First-principles data

Within HSE06, a V(Si)-C(Si) pair in β-SiC (3C polytype, charge -1, spin 3/2, about Cs symmetry, nucleus: C with 3 Si at 1.83 Å, 3.62 Å from the atom with the most spin) is found to have a principal ¹³C hyperfine value (smallest in size) of 30.9 MHz, a principal ¹³C hyperfine value (middle in size) of 31.1 MHz, a principal ¹³C hyperfine value (largest in size) of 79.7 MHz and a core-polarization part of the isotropic ¹³C hyperfine coupling of -18.5 MHz.
Within HSE06, a Cr(C) center in cubic diamond (C) (charge 0, spin 1, about Td symmetry, nucleus: C with 3 C at 1.50 to 1.51 Å and 1 Cr at 1.78 Å, 1.78 Å from the atom with the most spin, mean of 4 alike) is found to have a principal ¹³C hyperfine value (smallest in size) of -19.2 MHz, a principal ¹³C hyperfine value (middle in size) of -19.2 MHz, a principal ¹³C hyperfine value (largest in size) of -21.6 MHz and a core-polarization part of the isotropic ¹³C hyperfine coupling of 5.43 MHz.